Simulation summary

According to r2SCAN+rVV10, the (0001) surface of In2Te [P-3m1, trigonal] has a surface energy σ of 0.13 J m⁻². According to r2SCAN+U, Ti2VO4 [Imma] has a maximum atomic magnetic moment μ_max of 2.16 μ_B, a μ_0M of 0.15 T and a magnetic energy difference ΔE = E_other − E_FM (lowest-energy other order) of -155 meV per magnetic atom.